arsenic triselenide (space group C2/m), substitutional Er impurity at the As site (ErAs), on the 4i site with 6 Se neighbours at a mean 2.68 Å, with chemical potentials relative to the elements of 0 eV for Er and 0 eV for As by r2SCAN+rVV10 with HSE06 band edges (remark: the guest's 4f shell is frozen; not checked against measurements) → formation energy at the VBM for charge state +2 -4.16 eV, formation energy at the VBM for charge state 0 -4.72 eV, defect formation energy at mid-gap -4.72 eV
molybdenum (space group Im-3m), ordered alloy with silicon at a site fraction x = 1/16 on the molybdenum sublattice, neutral Mo15Si cell of symmetry Pm-3m, in tension along [100], other stresses relaxed by RPBE (remark: not checked against measurements; earlier instabilities weren't tested) → tensile σ$_{ideal}$ (first true-stress peak) 22.8 GPa, engineering tensile strain at peak stress 12.5 %, solute-induced relative change in the host's ideal strength in tension -16.9 %
gas-phase dissociation Zr(vinyl)(NMe2)3⁻ → Zr(NMe2)3 + C2H3⁻ by ωB97M-V//ωB97X-D3(BJ) (remark: not checked against measurements; the ion is at best metastable) → reaction energy for dissociation at 0 K 2.78 eV
HfO2 (space group Pca21), W on Hf's site, net spin 2 μB at charge 0 and 3 μB at charge -1 by DD-r2SCAN + one-dimensional multiphonon theory with HSE06 coupling (remark: from an extrapolated curve; such values missed their lab check badly, and real capture can be far faster) → σ$_n$(T = 300 K) for direct multiphonon capture of an electron at a defect of charge 0 3.3e-15 cm²